HSE06 predicts that the (11-20) surface of V3Cr4 (space group R3m) (10.1 Å film) (remark: doubtful: it includes the strain energy of another functional's geometry) has a surface energy of 3.38 J/m2.
v2-sregTM gives the Nb_Hf defect in orthorhombic Sc-Hf-Zr compound ScHfZr₆ (space group Amm2, No. 38) (substituted fraction x = 1/4) a density of states within about 0.4 eV of the Fermi level of 1.002 states/eV per atom.